Simulation summary

- BiIn₂GaS₆ [#15]: r2SCAN+rVV10 number of 6s electrons per bismuth atom in filled states 2.0, VBM-referenced center of mass of the occupied Bi 6s partial DOS -9.79 eV, number of 6p electrons per bismuth atom in filled states 2.1, number of 5s electrons per indium atom in filled states 0.9, VBM-referenced center of mass of the occupied In 5s partial DOS -6.19 eV, number of 5p electrons per indium atom in filled states 1.5